Computed values

formula	symmetry	system	theory	⟨dNN⟩ [Å]	film thickness (nucleus to nucleus) [Å]	shortest interatomic distance [Å]
monoclinic ordered W0.75Mo0.25 (010)	P2_1/m	t_film = 6.7 Å	DFT-PBEsol	2.669	4.318	2.663